{"compound": "wurtzite-structure BeO with 16.7% of its cation sites occupied by Zn", "system": "unstressed, one Be40Zn8O48 SQS, +P to −P along the lowest unconstrained path located, 48 f.u. switched", "method": "r²SCAN+rVV10", "volume per cation site (at the transition state) [Å³]": 15.37, "c/a ratio (at the transition state)": 1.637, "theoretical band gap (at the transition state) [eV]": 5.1}
{"compound": "Ru", "space_group": "P63/mmc", "system": "Al-O pair (Al on Ru's site and interstitial O), 96-site supercell, 3.15 Å apart, sharing 2 host neighbours, O beside 4 Ru", "method": "r²SCAN", "change in the relaxation volume on pairing [Å³]": 0.0, "largest displacement of a host atom [Å]": 0.37, "Bader charge of Al [e]": 1.96, "shortest Al-Ru distance [Å]": 2.64, "displacement of Al off the lattice site [Å]": 0.04, "Bader charge of O [e]": -0.96}
{"compound": "amorphous In-Ga mixed oxide with a molar In-to-Ga ratio of 1:5", "system": "hydroxyl's O at interstitial H (charge +1)", "method": "LAK ΔSCF on r²SCAN geometries", "remark": "a learned potential made the glass; without the cell's charged background, about 0.2 eV higher per unit of positive charge; some sites include a lasting rearrangement of the glass", "core-level O 1s binding-energy shift (relative to its element's mean in the defect-free film, mean over 32 sites) [eV]": 1.42, "core-level O 1s binding-energy shift (relative to its element's mean in the defect-free film, lowest of 32 sites) [eV]": 0.27, "core-level O 1s binding-energy shift (relative to its element's mean in the defect-free film, highest of 32 sites) [eV]": 2.10, "core-level O 1s binding-energy shift (relative to its element's mean in the defect-free film, mean over the 14 sites where it's bonded to 2 Ga) [eV]": 1.56, "core-level O 1s binding-energy shift (relative to its element's mean in the defect-free film, mean over the 5 sites where it's bonded to 2 In and 1 Ga) [eV]": 1.49, "core-level O 1s binding-energy shift (relative to its element's mean in the defect-free film, mean over the 9 sites where it's bonded to 1 In and 1 Ga) [eV]": 1.12}
{"compound": "planar-constrained hexagonal h-GaN with 12.5% of the cations replaced by Li and 25% by Ti", "system": "fully relaxed, single Ga30Ti12Li6N48 SQS", "method": "LDA", "remark": "not checked against measurements", "lattice constant a [Å]": 3.341, "lattice constant c [Å]": 4.439}
{"compound": "hexagonal La2O3", "space_group": "P-3m1", "system": "Cr on La's site, charge 0, spin 3/2, about Cs symmetry, nucleus: O with 1 Cr at 1.94 Å and 3 La at 2.47 to 2.54 Å, 1.94 Å from the atom with the most spin", "method": "HSE06", "isotropic ¹⁷O hyperfine coupling a [MHz]": -6.80, "axial ¹⁷O hyperfine coupling b (A∥ = a + 2b) [MHz]": 2.42, "quadrupole coupling eQVzz/h of ¹⁷O [MHz]": 1.01, "field-gradient asymmetry η": 0.23, "net spin on the atom (in its Voronoi cell) [electrons]": 0.041, "net s spin on the atom (in its PAW sphere) [electrons]": 0.002}
{"compound": "4H-SiC(000-1) with a full H monolayer on the surface C atoms, after 12.2 nm⁻² of the H have been replaced by Cl", "system": "removal of one surface atom as SiCl4(g), surface unit cell of 0.98 nm²", "method": "r²SCAN+rVV10", "remark": "not checked against measurements; a rebuilt layer, which a real surface needn't reach; an upper bound; on the hexagonally stacked one of this polytype's two terraces", "removal energy (at the easiest site found, with any ligands taken from the surface) [eV]": 5.84}
{"compound": "the gas-phase silylation Cu(iPr-amd) + Si2Cl6 → Cu(SiCl3) + SiCl3N(C(CH3)(NCH(CH3)2))(CH(CH3)2)", "system": "iPr-amd: N,N'-diisopropylacetamidinate", "method": "PBE0-D3(BJ)//ωB97X-D3(BJ)", "remark": "not checked against measurements; the saddle lies below the separated products", "activation enthalpy at 298 K (from separated reactants, singlet path) [kJ/mol]": -125.7}
{"compound": "initially bare α-MoO3(010), after adsorbing 1.5 HBr per nm²", "system": "removal of one surface atom as H2O(g), 1.29 nm² cell", "method": "rev-vdW-DF2//r²SCAN+rVV10", "remark": "not checked against measurements; an upper bound; the slab may be too thin", "removal energy (at the easiest site found, with any ligands taken from the surface) [eV]": 0.93}